Relaxed structures from a DFT study of Ni on Si's site at the perfect screw dislocation in Si (Fd-3m)

They can include metastable forms and reference structures, such as a clean host or a free molecule. Learned potentials proposed many of the starting structures, and made any amorphous part.

The defect in the dipole's cell (NiSi575, charge +2), relaxed in r2SCAN:
576
Lattice="20.3435 -18.8596 1.9249 19.8426 18.8596 -1.9245 0 0 15.3992" pbc="T T T"
Si 28.894 9.813 -0.953
Si 13.28 8.97 -0.699
Si 26.663 9.062 -0.735
Si 13.275 6.613 -0.63
Si 15.501 9.772 -0.556
Si 24.411 13.007 -0.576
Si 17.764 5.876 -0.467
Si 24.449 5.918 -0.539
Si 19.983 6.679 -0.456
Si 19.974 9.039 -0.498
Si 22.196 9.84 -0.54
Si 15.499 12.131 -0.521
Si 22.188 12.202 -0.485
Si 17.717 12.932 -0.445
Si 17.793 3.52 -0.325
Si 17.693 15.289 -0.306
Si 19.903 16.103 -0.288
Si 13.568 -0.45 0.047
Si 15.735 0.364 -0.031
Si 39.033 0.384 0.019
Si 19.833 18.456 -0.033
Si 32.213 0.334 0.084
Si 5.588 0.443 0.083
Si 29.058 0.391 0.339
Si 24.662 -3.501 0.384
Si 13.501 -2.81 0.361
Si 5.483 2.789 0.363
Si 34.522 3.478 0.419
Si 26.888 -2.703 0.526
Si 11.315 -3.7 0.647
Si 32.294 2.683 0.58
Si 7.715 3.515 0.609
Si 11.306 -6.019 0.723
Si 7.709 5.891 0.702
Si 29.153 -6.643 0.821
Si 30.025 6.666 0.854
Si 30.022 9.027 0.926
Si 9.053 -6.686 1.046
Si 9.924 6.661 1.044
Si 9.925 9.027 0.958
Si 31.349 -5.82 1.137
Si 27.786 5.95 1.145
Si 31.321 -3.407 1.188
Si 27.79 3.61 1.209
Si 12.154 9.791 1.169
Si 25.55 9.843 1.234
Si 12.201 2.679 1.346
Si 14.408 5.845 1.337
Si 25.544 12.21 1.3
Si 6.759 -2.662 1.38
Si 16.63 6.643 1.434
Si 23.331 6.7 1.397
Si 16.624 9.002 1.383
Si 23.321 9.061 1.367
Si 18.845 9.803 1.427
Si 14.375 12.921 1.389
Si 4.541 -3.487 1.504
Si 33.57 -2.783 1.536
Si 25.591 2.775 1.512
Si 14.422 3.486 1.488
Si 21.109 5.902 1.474
Si 18.835 12.161 1.474
Si 21.053 12.966 1.462
Si 10.28 -0.547 1.606
Si 18.921 2.736 1.631
Si 21.135 3.542 1.607
Si 21.023 15.322 1.61
Si 25.592 0.417 1.807
Si 23.401 -0.384 1.891
Si 33.479 -0.439 1.893
Si 2.182 0.415 1.912
Si 12.401 0.356 1.882
Si 18.997 0.384 1.898
Si 35.703 0.372 1.947
Si 16.786 -0.428 1.95
Si 6.668 -0.337 2.031
Si 19.148 -16.122 2.197
Si 21.361 -15.308 2.21
Si 21.292 -3.534 2.201
Si 16.833 -2.783 2.185
Si 23.506 -2.725 2.246
Si 21.346 -12.95 2.342
Si 19.096 -6.695 2.34
Si 21.316 -5.891 2.348
Si 14.619 -3.586 2.291
Si 35.657 2.714 2.294
Si 4.356 3.575 2.288
Si 16.882 -12.218 2.387
Si 23.565 -12.146 2.412
Si 16.878 -9.857 2.433
Si 23.569 -9.786 2.442
Si 19.101 -9.055 2.388
Si 14.632 -5.942 2.425
Si 14.657 -13.017 2.483
Si 25.8 -6.623 2.508
Si 10.15 -2.771 2.514
Si 12.415 -9.091 2.631
Si 25.789 -8.979 2.577
Si 12.416 -6.741 2.635
Si 28.058 -3.491 2.571
Si 31.158 3.511 2.598
Si 28.036 -5.857 2.696
Si 8.809 2.871 2.656
Si 31.156 5.869 2.72
Si 8.703 0.565 2.933
Si 28.857 0.556 2.851
Si 28.895 9.827 2.903
Si 7.933 -5.866 3.037
Si 11.056 5.853 3.035
Si 32.495 -6.706 3.072
Si 28.917 2.863 3.092
Si 26.678 6.687 3.134
Si 13.272 9.008 3.144
Si 26.67 9.053 3.131
Si 7.941 -3.496 3.158
Si 30.264 -2.748 3.2
Si 11.058 3.486 3.18
Si 13.279 6.642 3.217
Si 24.45 5.921 3.315
Si 19.97 9.033 3.35
Si 15.5 9.782 3.292
Si 22.192 9.834 3.307
Si 15.492 12.14 3.326
Si 24.406 12.997 3.262
Si 24.474 3.564 3.438
Si 17.757 5.87 3.38
Si 19.978 6.673 3.389
Si 22.184 12.195 3.363
Si 17.712 12.939 3.406
Si 34.704 -3.583 3.45
Si 3.389 -2.719 3.484
Si 15.563 2.701 3.469
Si 22.26 2.764 3.548
Si 17.781 3.511 3.519
Si 17.687 15.297 3.548
Si 36.917 -2.783 3.558
Si 19.898 16.106 3.568
Si 26.804 -0.341 3.719
Si 3.231 -0.378 3.829
Si 20.127 -0.4 3.841
Si 36.872 -0.43 3.818
Si 15.606 0.357 3.826
Si 22.327 0.411 3.805
Si 13.379 -0.456 3.928
Si 5.397 0.436 3.901
Si 32.513 0.365 3.929
Si 39.075 0.384 3.853
Si 19.823 18.457 3.851
Si 22.489 -16.094 4.11
Si 17.958 -3.564 4.122
Si 20.171 -2.753 4.098
Si 18.031 -15.341 4.156
Si 24.65 -3.484 4.233
Si 13.487 -2.801 4.209
Si 30.401 -0.552 4.186
Si 5.468 2.795 4.215
Si 18.01 -12.983 4.292
Si 24.686 -12.93 4.339
Si 20.23 -12.178 4.277
Si 20.225 -9.818 4.315
Si 15.759 -6.72 4.337
Si 22.446 -6.653 4.297
Si 17.978 -5.921 4.259
Si 34.521 3.494 4.277
Si 15.762 -9.079 4.374
Si 22.447 -9.015 4.354
Si 24.668 -5.847 4.391
Si 26.87 -2.668 4.35
Si 32.301 2.691 4.426
Si 13.544 -12.232 4.453
Si 26.909 -12.147 4.507
Si 13.543 -9.88 4.512
Si 26.912 -9.793 4.516
Si 11.254 -3.524 4.46
Si 7.653 3.685 4.497
Si 11.265 -5.9 4.558
Si 7.667 6.004 4.568
Si 29.151 -6.685 4.682
Si 30.022 6.663 4.705
Si 29.141 -9.042 4.76
Si 9.928 9.023 4.814
Si 30.02 9.024 4.774
Si 9.048 -6.668 4.904
Si 9.919 6.666 4.892
Si 31.401 -6.017 5.004
Si 27.807 5.887 5.033
Si 31.416 -3.699 5.065
Si 27.815 3.517 5.125
Si 12.159 9.769 5.055
Si 25.537 9.86 5.077
Si 25.532 12.218 5.149
Si 6.766 -2.695 5.201
Si 12.211 2.651 5.224
Si 14.404 5.84 5.183
Si 23.322 6.702 5.245
Si 16.622 9.002 5.232
Si 23.316 9.062 5.216
Si 4.545 -3.504 5.342
Si 14.43 3.474 5.341
Si 21.102 5.904 5.321
Si 16.629 6.64 5.284
Si 18.846 9.803 5.276
Si 18.837 12.164 5.323
Si 14.379 12.91 5.252
Si 21.058 12.969 5.312
Si 33.596 -2.811 5.387
Si 25.587 2.784 5.373
Si 8.681 0.533 5.457
Si 18.912 2.737 5.474
Si 21.126 3.547 5.451
Si 21.03 15.329 5.459
Si 25.696 0.438 5.649
Si 6.561 -0.371 5.738
Si 16.787 -0.431 5.749
Si 23.472 -0.373 5.748
Si 18.981 0.383 5.716
Si 33.668 -0.458 5.751
Si 2.186 0.412 5.817
Si 35.827 0.361 5.804
Si 12.298 0.326 5.876
Si 19.164 -16.124 6.044
Si 16.826 -2.783 6.024
Si 21.374 -15.315 6.058
Si 14.615 -3.589 6.135
Si 21.295 -3.526 6.055
Si 23.511 -2.716 6.104
Si 35.675 2.703 6.132
Si 4.353 3.573 6.146
Si 21.354 -12.956 6.191
Si 16.887 -12.209 6.24
Si 19.103 -9.049 6.241
Si 19.098 -6.69 6.194
Si 21.317 -5.885 6.2
Si 14.666 -13.009 6.343
Si 23.572 -12.155 6.262
Si 16.882 -9.85 6.286
Si 23.568 -9.797 6.291
Si 14.633 -5.945 6.266
Si 25.793 -9.015 6.421
Si 12.408 -6.727 6.438
Si 25.789 -6.653 6.352
Si 28.012 -3.507 6.389
Si 8.816 2.756 6.364
Si 12.41 -9.084 6.455
Si 28.013 -5.872 6.537
Si 10.16 -2.881 6.506
Si 31.127 3.486 6.457
Si 31.138 5.854 6.569
Si 30.364 -0.59 6.679
Si 10.262 -0.574 6.782
Si 28.892 9.819 6.751
Si 7.917 -5.862 6.895
Si 30.259 -2.899 6.909
Si 11.039 5.845 6.881
Si 32.506 -6.741 6.986
Si 7.911 -3.496 7.036
Si 11.025 3.478 7.004
Si 26.657 6.726 6.957
Si 13.28 8.969 7.004
Si 26.658 9.074 6.965
Si 28.915 2.755 7.065
Si 13.275 6.612 7.071
Si 15.5 9.772 7.146
Si 24.412 13.002 7.122
Si 17.765 5.876 7.231
Si 24.442 5.926 7.162
Si 19.985 6.678 7.243
Si 19.974 9.038 7.201
Si 22.197 9.839 7.159
Si 15.496 12.131 7.183
Si 22.188 12.2 7.215
Si 34.706 -3.595 7.312
Si 3.405 -2.722 7.329
Si 15.582 2.709 7.326
Si 24.455 3.57 7.29
Si 17.714 12.933 7.259
Si 36.913 -2.786 7.421
Si 22.243 2.768 7.393
Si 17.795 3.52 7.374
Si 17.688 15.291 7.402
Si 19.898 16.104 7.419
Si 32.385 0.314 7.61
Si 22.29 0.413 7.623
Si 3.354 -0.378 7.697
Si 13.572 -0.448 7.745
Si 20.085 -0.4 7.676
Si 26.662 -0.378 7.693
Si 36.861 -0.438 7.721
Si 15.74 0.366 7.667
Si 39.048 0.382 7.732
Si 19.817 18.455 7.692
Si 5.582 0.44 7.788
Si 20.157 -2.753 7.944
Si 22.485 -16.092 7.974
Si 18.04 -15.339 8.001
Si 17.945 -3.56 7.97
Si 28.776 0.535 7.965
Si 18.015 -12.983 8.139
Si 20.232 -12.179 8.123
Si 22.44 -6.662 8.147
Si 17.968 -5.919 8.11
Si 24.645 -3.505 8.082
Si 13.503 -2.808 8.061
Si 5.48 2.786 8.065
Si 34.522 3.469 8.108
Si 24.687 -12.93 8.199
Si 20.225 -9.822 8.163
Si 15.754 -9.079 8.225
Si 22.445 -9.02 8.202
Si 15.748 -6.72 8.189
Si 24.661 -5.864 8.237
Si 26.864 -2.703 8.22
Si 32.305 2.644 8.234
Si 13.528 -12.227 8.303
Si 11.316 -3.698 8.346
Si 7.712 3.511 8.311
Si 26.902 -12.131 8.406
Si 13.526 -9.862 8.36
Si 26.907 -9.781 8.393
Si 11.306 -6.017 8.423
Si 7.707 5.885 8.404
Si 29.143 -6.679 8.527
Si 29.142 -9.039 8.612
Si 30.019 6.67 8.557
Si 30.023 9.029 8.627
Si 9.053 -6.682 8.748
Si 9.922 6.653 8.748
Si 9.923 9.017 8.665
Si 31.363 -5.927 8.863
Si 31.358 -3.567 8.931
Si 27.759 3.677 8.937
Si 27.768 5.997 8.867
Si 12.156 9.766 8.889
Si 25.549 9.844 8.94
Si 12.202 2.68 9.047
Si 14.408 5.846 9.039
Si 25.545 12.211 9.002
Si 6.759 -2.664 9.08
Si 16.631 6.642 9.134
Si 23.33 6.702 9.102
Si 16.624 9.001 9.084
Si 23.32 9.062 9.069
Si 18.846 9.802 9.127
Si 14.37 12.914 9.097
Si 4.542 -3.491 9.203
Si 33.572 -2.808 9.234
Si 25.572 2.792 9.217
Si 14.423 3.486 9.189
Si 21.109 5.902 9.176
Si 18.835 12.161 9.176
Si 21.054 12.964 9.163
Si 10.283 -0.546 9.305
Si 18.922 2.737 9.333
Si 21.136 3.543 9.312
Si 21.023 15.321 9.312
Si 25.495 0.434 9.524
Si 33.444 -0.467 9.563
Si 23.335 -0.38 9.604
Si 2.171 0.412 9.626
Si 12.404 0.356 9.582
Si 18.999 0.385 9.604
Si 35.668 0.351 9.646
Si 16.788 -0.427 9.652
Si 6.669 -0.339 9.732
Si 19.153 -16.124 9.899
Si 21.363 -15.309 9.913
Si 21.281 -3.537 9.901
Si 16.834 -2.782 9.886
Si 23.489 -2.723 9.943
Si 21.346 -12.952 10.043
Si 19.092 -6.698 10.041
Si 21.31 -5.893 10.049
Si 14.62 -3.585 9.991
Si 35.648 2.698 9.987
Si 4.353 3.573 9.992
Si 16.881 -12.221 10.086
Si 23.563 -12.15 10.113
Si 16.877 -9.86 10.134
Si 23.564 -9.792 10.142
Si 19.099 -9.057 10.089
Si 14.633 -5.941 10.125
Si 14.659 -13.026 10.179
Si 25.787 -6.636 10.206
Si 10.151 -2.77 10.214
Si 12.415 -9.089 10.331
Si 25.782 -8.988 10.276
Si 12.417 -6.739 10.335
Si 28.027 -3.515 10.254
Si 31.157 3.475 10.27
Si 28.019 -5.875 10.39
Si 8.809 2.87 10.357
Si 31.155 5.841 10.406
Si 28.806 0.532 10.463
Si 8.705 0.564 10.633
Si 28.896 9.828 10.605
Si 7.933 -5.865 10.738
Si 11.057 5.851 10.739
Si 32.499 -6.741 10.805
Si 30.242 -2.82 10.842
Si 28.914 2.838 10.767
Si 26.668 9.063 10.845
Si 7.942 -3.495 10.858
Si 11.058 3.484 10.882
Si 13.281 6.636 10.926
Si 26.676 6.701 10.859
Si 13.274 9 10.86
Si 24.45 5.925 11.024
Si 19.971 9.032 11.05
Si 15.501 9.78 10.995
Si 22.193 9.834 11.009
Si 15.493 12.138 11.03
Si 24.408 12.996 10.964
Si 17.758 5.868 11.081
Si 19.978 6.673 11.091
Si 22.186 12.194 11.063
Si 17.712 12.939 11.107
Si 34.691 -3.588 11.161
Si 3.389 -2.721 11.185
Si 15.565 2.7 11.17
Si 17.782 3.51 11.221
Si 24.475 3.568 11.152
Si 17.683 15.298 11.25
Si 36.901 -2.784 11.267
Si 22.261 2.766 11.258
Si 19.895 16.106 11.269
Si 26.772 -0.336 11.38
Si 3.234 -0.38 11.533
Si 15.608 0.357 11.529
Si 22.318 0.414 11.535
Si 19.816 18.458 11.548
Si 13.381 -0.456 11.629
Si 20.122 -0.398 11.559
Si 36.794 -0.435 11.552
Si 32.394 0.318 11.605
Si 5.399 0.437 11.603
Si 39.022 0.378 11.575
Si 22.486 -16.095 11.816
Si 17.957 -3.565 11.825
Si 20.17 -2.753 11.802
Si 30.288 -0.663 11.804
Si 18.022 -15.35 11.854
Si 24.639 -3.484 11.923
Si 13.489 -2.801 11.91
Si 5.468 2.796 11.916
Si 18.005 -12.99 11.991
Si 24.685 -12.931 12.041
Si 20.225 -12.182 11.977
Si 20.223 -9.821 12.015
Si 15.757 -6.723 12.038
Si 22.443 -6.655 11.997
Si 17.976 -5.923 11.961
Si 26.851 -2.657 12.029
Si 34.505 3.476 11.966
Si 13.54 -12.243 12.147
Si 15.759 -9.083 12.074
Si 22.445 -9.016 12.054
Si 24.664 -5.845 12.088
Si 32.286 2.66 12.109
Si 26.907 -12.149 12.209
Si 13.54 -9.888 12.211
Si 26.909 -9.794 12.217
Si 11.255 -3.523 12.161
Si 7.654 3.687 12.197
Si 11.266 -5.899 12.259
Si 7.668 6.006 12.269
Si 29.141 -6.686 12.381
Si 30.029 6.649 12.396
Si 29.136 -9.043 12.462
Si 9.928 9.029 12.515
Si 30.022 9.013 12.469
Si 9.05 -6.667 12.605
Si 9.92 6.67 12.593
Si 31.382 -6.012 12.719
Si 27.822 5.858 12.735
Si 31.365 -3.686 12.761
Si 27.848 3.472 12.824
Si 12.154 9.784 12.762
Si 25.536 9.864 12.786
Si 6.768 -2.695 12.9
Si 12.211 2.65 12.924
Si 14.407 5.834 12.887
Si 16.625 8.999 12.932
Si 23.316 9.063 12.92
Si 25.532 12.221 12.854
Si 4.548 -3.505 13.042
Si 14.431 3.47 13.043
Si 21.102 5.905 13.024
Si 16.63 6.638 12.984
Si 23.322 6.703 12.951
Si 18.847 9.802 12.975
Si 18.84 12.163 13.021
Si 14.376 12.915 12.952
Si 21.06 12.969 13.01
Si 33.554 -2.826 13.091
Si 25.609 2.772 13.075
Si 8.684 0.533 13.154
Si 18.914 2.737 13.178
Si 21.127 3.547 13.157
Si 21.034 15.328 13.155
Si 6.566 -0.371 13.436
Si 18.979 0.384 13.429
Si 25.758 0.429 13.366
Si 33.458 -0.489 13.503
Si 16.786 -0.432 13.455
Si 23.513 -0.371 13.463
Si 35.681 0.34 13.544
Si 2.182 0.414 13.514
Si 12.297 0.325 13.576
Si 19.15 -16.127 13.747
Si 16.827 -2.784 13.726
Si 21.365 -15.317 13.76
Si 14.615 -3.591 13.836
Si 21.301 -3.525 13.758
Si 23.52 -2.716 13.806
Si 35.642 2.692 13.837
Si 4.354 3.578 13.845
Si 21.352 -12.956 13.891
Si 16.879 -12.217 13.937
Si 19.1 -9.051 13.94
Si 19.098 -6.691 13.894
Si 21.319 -5.884 13.901
Si 14.657 -13.023 14.038
Si 23.574 -12.148 13.963
Si 16.878 -9.856 13.986
Si 23.574 -9.786 13.991
Si 25.807 -6.623 14.049
Si 14.632 -5.947 13.966
Si 25.803 -8.994 14.119
Si 12.408 -6.73 14.137
Si 28.031 -3.435 14.059
Si 8.817 2.756 14.063
Si 31.161 3.49 14.15
Si 12.409 -9.088 14.152
Si 28.037 -5.821 14.233
Si 10.16 -2.881 14.206
Ni 30.489 -0.388 14.196
Si 31.149 5.856 14.267
Si 30.239 -2.604 14.507
Si 10.262 -0.575 14.482
Si 7.917 -5.862 14.595
Si 11.04 5.846 14.58
Si 32.496 -6.718 14.694
Si 7.912 -3.496 14.736
Si 28.997 2.66 14.733
Si 11.026 3.479 14.703
Si 26.667 6.708 14.651
Si 34.692 -3.591 15.011
Si 3.409 -2.72 15.026
Si 15.581 2.707 15.027
Si 24.469 3.561 14.988
Si 36.903 -2.786 15.119
Si 22.254 2.764 15.094
Si 22.316 0.409 15.328
Si 3.362 -0.376 15.387
Si 20.101 -0.4 15.38
Si 26.836 -0.381 15.388
Si 36.836 -0.436 15.407
Si 20.162 -2.752 15.646
Si 22.485 -16.09 15.672
Si 18.018 -15.352 15.701
Si 17.949 -3.559 15.671
Si 18.005 -12.992 15.838
Si 20.225 -12.184 15.822
Si 22.447 -6.659 15.845
Si 17.97 -5.918 15.809
Si 24.691 -12.924 15.898
Si 20.225 -9.824 15.862
Si 15.755 -9.078 15.924
Si 22.447 -9.018 15.901
Si 15.75 -6.719 15.888
Si 24.671 -5.859 15.938
Si 13.533 -12.225 16
Si 26.906 -12.119 16.104
Si 13.528 -9.861 16.058
Si 26.915 -9.765 16.091
Si 29.149 -9.014 16.309
